Crystal; Space group; Case; Theory; Remark; Result
Nb₃PdS₆; R-3; -; PET-OMAD-S (machine-learned potential); without LO-TO splitting; highest phonon wavenumber at q = 0 (without LO–TO splitting) 365 1/cm
LaAu₂In₂(100) surface; I4/mmm; 8.7 Å film; r²SCAN; -; "mean distance to the closest neighbouring atom 2.852 Å; slab thickness between the outermost nuclei 7.134 Å; minimum nearest-neighbour distance 2.738 Å"
ZnAl₂GeN₄; I-42m; bismuth replacing germanium, 1 in 5; r²SCAN; -; "lattice parameter a 4.491 Å; cell parameter along the c axis 8.887 Å; doped-site bond distance d_avg, averaged over the 4 nearest neighbours 2.185 Å; relative variation of the volume per atom 3.200 %"
Zn₂PbSnTe₄; P2/m; -; PET-OMAD-S (machine-learned potential); -; "Hill shear modulus 18.22 GPa; Young's modulus E in the Hill approximation 48.75 GPa; highest Gamma-point phonon wavenumber of the calculated cell 132.2 1/cm; Poisson's ratio νH in the Hill approximation 0.338; polycrystalline P-wave velocity 3.162 km s⁻¹; speed of sound (shear waves, polycrystal) 1.565 km s⁻¹"
NiAgCu2; R3m; (11-20) surface, 5.3 Å film; HSE06; doubtful; spin polarization near the Fermi level -1.61 %
SrLaZn2Si2; P-3m1; -; PBEsol; without LO-TO splitting; highest phonon wavenumber at q = 0 (without LO–TO splitting) 319 1/cm
AlAsSiS; P3m1; sheet, 3 layers; HSEsol; doubtful; electron affinity (EA) 5.34 eV
Zr₄NiCu(101) surface; P4/mcc; 8.0 Å film; MS0; doubtful: it includes the strain energy of another functional's geometry; specific surface energy 1.80 J/m²
MnPtCuAl; F-43m; -; r²SCAN; -; magnetization M 1.02 μB/atom
CaIrPtSi₂(100) surface; P4/nmm; 6.1 Å film; r²SCAN; -; specific surface energy 1.57 J/m²
CoAlCl₆; -; neutral cobalt monovacancy in a sheet, 32-atom cell; r²SCAN+rVV10; -; work function Φ 7.58 eV
CdHgZn₃Se₅(100) surface; Imm2; 6.2 Å film; LDA; -; electron affinity (EA) 4.20 eV
SrMg₂Zn₂O₅; C2/m; -; revTPSS; doubtful: it includes the strain energy of another functional's geometry; ΔE_mix vs. C2/m SrMg₄O₅ and C2/m SrZn₄O₅ -20.13 meV per atom
trirutile-type nickel tantalate(100) surface; -; 9.5 Å film; HSE06; -; ionization potential 8.71 eV
CsKIn₂Pb₂; P4mm; calcium replacing potassium, 1 in 4; HSE06; doubtful; density of states within about 0.4 eV of the Fermi energy 0.192 states/eV per atom
In₆P₄SbAs; C222; -; LDA; -; "polycrystalline P-wave velocity 4.424 km s⁻¹; speed of sound (shear waves, polycrystal) 2.377 km s⁻¹; θD from elastic constants 264.3 K"
Sc₂MnPt₉; P4/mmm; neutral manganese antisite on the scandium site, 24-atom cell, from the pure elements; r²SCAN; doubtful: it includes the strain energy of another functional's geometry; E_form 2.38 eV
diiron carbide; -; (010) film, about 10 Å thick; PBEsol+DMFT; -; "largest long-lived d-shell local moment in the paramagnetic state 2.414 Bohr magnetons; maximum equal-time d-shell moment 2.696 Bohr magnetons"
Sc₄Ru₂ZnGa; R-3m; silver replacing zinc, 1 in 4; r²SCAN+D3(BJ)-ATM; -; density of states within about 0.4 eV of the Fermi energy 0.511 states/eV per atom
Hf₂NbWC₄; C2/m; -; MACE-MPA-0 (machine-learned potential); -; lowest optical-branch frequency at the BZ center (negative for an imaginary mode) 60.22 1/cm
ScInS₃; Cmc2₁; sheet, 2 layers; r²SCAN+rVV10; -; electron affinity (EA) 4.45 eV
Ca2Ni3CuSi2; P3m1; (11-20) surface, 6.0 Å film; HSE06; -; computed E_gap 0.00 eV
LiLuTe₂; R-3m; -; HSE06; -; computed min. direct gap 3.175 eV
ZnAg₂SiS₄; Fmm2; -; B1WC; -; median of the optical transition energies 7.058 eV